Computed values

Calculations on MgZrTa2N4 (P-3m1) (face: (0 0 1), rich: N) with DFT-r2SCAN yield a (001) surface energy γ for the lowest-energy termination at the nitrogen-rich limit of 2.34 J m⁻² and a (001) work function (most stable termination, N-rich limit) of 3.28 eV.
Calculations on HfRe3N6 (P6_3/mcm) (face: (0 0 1), rich: N) with DFT-r2SCAN yield a (001) surface energy γ for the lowest-energy termination at the nitrogen-rich limit of 0.93 J m⁻².
With DFT-r2SCAN, we obtain for TaW3N6 (P6_3/mcm) (face: (0 0 1), rich: N) a (001) surface energy γ for the lowest-energy termination at the nitrogen-rich limit of 2.45 J m⁻² and a (001) work function (most stable termination, N-rich limit) of 3.71 eV.
Calculations on PdReN2 (P6_3/mmc) (face: (0 0 1), rich: N) with DFT-r2SCAN yield a (001) surface energy γ for the lowest-energy termination at the nitrogen-rich limit of 1.70 J m⁻² and a (001) work function (most stable termination, N-rich limit) of 7.47 eV.